{"compound": "YCrBr6 (yttrium chromium bromide)", "space_group": "C2, #5", "method": "r2SCAN+U+rVV10", "magnetisation [T]": 0.14}